| formula | symmetry | system | functional | remark | result |
|---|---|---|---|---|---|
| Ti4Ru5Ge(110) | P4/mmm, #123 | 8.6 Å film | rev-vdW-DF2 | - | computed electronic band gap 0.00 eV |
| Ag3PS3 | R3c, #161 | - | MACE-MPA-0 (machine-learned potential) | doubtful: it relaxed to a cell whose proportions differ from the given one's by over 8% | VRH shear modulus G 8.02 GPa; VRH-averaged elastic modulus E 22.23 GPa; elastic stiffness constant C11 41.19 GPa; elastic stiffness constant C12 22.71 GPa; elastic stiffness constant C13 27.89 GPa; elastic stiffness constant C33 59.64 GPa |
| Hf3S2Se2Te2 | C2 | neutral S-on-Te antisite, 27-atom cell | rev-vdW-DF2 | - | computed widest DOS gap near the Fermi level EF 0.269 eV; computed occupied-unoccupied gap 0.269 eV |
| Y4Zn3Sn | R-3m, #166 | Zr_Y (next to 1 Sn, 6 Y and 7 Zn), 1 in 16 | DFT (PBEsol) | - | energy of substitution 0.47 eV |